Q: What does transition-state theory on HSE06-D3(BJ)//r²SCAN+rVV10 give for MoCl5 adsorbed on a full inhibitor layer of acetic acid (bound by AcOH + NH2* → C2H3O2* + NH3; 4.3 per nm²) on a-Si3N4 with an areal density of 4.3 per nm² for NH2 and 4.3 per nm² for NH (surface cell area 1.16 nm²) (remark: not checked against measurements; one patch of a glass that a learned potential made; the slab has a lower form; with estimated vibrations)?
A: The Arrhenius activation energy for molecular desorption (400 °C) is 0.82 eV, the 250 °C rate constant for desorption as the intact molecule, as log10(k/s⁻¹) is 11.1 and the 400 °C rate constant for desorption as the intact molecule, as log10(k/s⁻¹) is 12.9.

Q: What does transition-state theory on r²SCAN+rVV10 give for HfI4 adsorbed on a full inhibitor layer of butylphosphonic acid (bound by BuPO3H2 + OH* → PC4H10O3* + H2O; 3.3 per nm²), less one molecule per cell, on a-HfO2 with an OH site density of 6.7 sites/nm² (surface cell area 1.19 nm²) (remark: not checked against measurements; one patch of a glass that a learned potential made; with estimated vibrations)?
A: The Arrhenius activation energy for molecular desorption (250 °C) is 1.51 eV, the log10 of the pre-exponential for desorption of the adsorbed molecule without reaction, in s⁻¹, at 250 °C is 18.1, the 150 °C rate constant for desorption as the intact molecule, as log10(k/s⁻¹) is 0.1, the 250 °C rate constant for desorption as the intact molecule, as log10(k/s⁻¹) is 3.5 and the 350 °C rate constant for desorption as the intact molecule, as log10(k/s⁻¹) is 5.9.

Q: What does transition-state theory on ωB97M-V//r²SCAN+rVV10 give for imidazole adsorbed on a-Al2O3 with an OH site density of 7.2 sites/nm² (surface cell area 1.11 nm²) (remark: not checked against measurements; one patch of a glass that a learned potential made; the slab has a lower form)?
A: The Arrhenius activation energy for molecular desorption (250 °C) is 1.46 eV, the 150 °C rate constant for desorption as the intact molecule, as log10(k/s⁻¹) is -0.1, the 250 °C rate constant for desorption as the intact molecule, as log10(k/s⁻¹) is 3.2, the 350 °C rate constant for desorption as the intact molecule, as log10(k/s⁻¹) is 5.5 and the 450 °C rate constant for desorption as the intact molecule, as log10(k/s⁻¹) is 7.1.

Task: estimate the transition-state theory on ωB97M-V//r²SCAN+rVV10 result for (cyclopentadienyl)tris(dimethylamido)hafnium adsorbed on a full inhibitor layer of 1,2,4-triazole (bound by triazole + OH* → C2H2N3* + H2O; 3.4 per nm²), less one molecule per cell, on a-SiO2 with an OH site density of 4.1 sites/nm² (surface cell area 1.45 nm²) (remark: not checked against measurements; one patch of a glass that a learned potential made; the slab has a lower form; with estimated vibrations).
Answer: Arrhenius activation energy for molecular desorption (250 °C) 0.93 eV, 150 °C rate constant for desorption as the intact molecule, as log10(k/s⁻¹) 8.0, 250 °C rate constant for desorption as the intact molecule, as log10(k/s⁻¹) 10.2 and 350 °C rate constant for desorption as the intact molecule, as log10(k/s⁻¹) 11.6

Task: estimate the transition-state theory on r²SCAN+rVV10 result for MoO2Cl2 adsorbed on a full inhibitor layer of 3-hexyne (bound by hexyne → C6H9* + ½ H2; 3.4 per nm²) on bare W(110) (1.48 nm² cell) (remark: not checked against measurements; with estimated vibrations).
Answer: Arrhenius activation energy for molecular desorption (400 °C) 0.47 eV, log10 of the pre-exponential for desorption of the adsorbed molecule without reaction, in s⁻¹, at 400 °C 16.4, 250 °C rate constant for desorption as the intact molecule, as log10(k/s⁻¹) 11.9 and 400 °C rate constant for desorption as the intact molecule, as log10(k/s⁻¹) 12.9

Q: What does transition-state theory on r²SCAN+rVV10 give for MoCl5 adsorbed on a full inhibitor layer of ethanethiol (bound by EtSH → C2H5S* + ½ H2; 5.9 per nm²), less one molecule per cell, on Mo(110) (clean surface) (surface cell area 1.54 nm²) (remark: not checked against measurements; the inhibitors move aside, over an unknown barrier; with estimated vibrations)?
A: The Arrhenius activation energy for molecular desorption (400 °C) is 3.81 eV, the log10 of the pre-exponential for desorption of the adsorbed molecule without reaction, in s⁻¹, at 400 °C is 18.1, the 250 °C rate constant for desorption as the intact molecule, as log10(k/s⁻¹) is -18.7, the 400 °C rate constant for desorption as the intact molecule, as log10(k/s⁻¹) is -10.5 and the 550 °C rate constant for desorption as the intact molecule, as log10(k/s⁻¹) is -5.3.

Task: estimate the transition-state theory on r²SCAN+rVV10 result for HfI4 adsorbed on a full inhibitor layer of trimethoxy(propyl)silane (bound by Si(nPr)(OMe)3 → SiC6H15O3* + ½ H2; 1.9 per nm²) on Ru(0001) (clean surface) (surface cell area 1.57 nm²) (remark: not checked against measurements; with estimated vibrations).
Answer: Arrhenius activation energy for molecular desorption (250 °C) 0.57 eV, log10 of the pre-exponential for desorption of the adsorbed molecule without reaction, in s⁻¹, at 250 °C 17.8, 150 °C rate constant for desorption as the intact molecule, as log10(k/s⁻¹) 11.0 and 250 °C rate constant for desorption as the intact molecule, as log10(k/s⁻¹) 12.3

Q: What does transition-state theory on r²SCAN+rVV10 give for MoO2Cl2 adsorbed on a full inhibitor layer of 1,2,4-triazole (bound by triazole → C2H2N3* + ½ H2; 5.6 per nm²) on bare (100) face of TiN (surface cell area 1.78 nm²) (remark: not checked against measurements; with estimated vibrations)?
A: The Arrhenius activation energy for molecular desorption (400 °C) is 0.91 eV, the log10 of the pre-exponential for desorption of the adsorbed molecule without reaction, in s⁻¹, at 400 °C is 19.1, the 250 °C rate constant for desorption as the intact molecule, as log10(k/s⁻¹) is 10.3 and the 400 °C rate constant for desorption as the intact molecule, as log10(k/s⁻¹) is 12.3.